A Ga atom (bonded to 4 O at 1.82 to 1.88 Å) in amorphous InGaZnO4 of low density (5.24 g/cm³) (defect-free, quenched sample 6) was studied in r2SCAN with semicore states (remark: such values missed their lab check; a learned potential made the glass), where its ⁷¹Ga quadrupole coupling constant (C_Q) equals 12.0 MHz.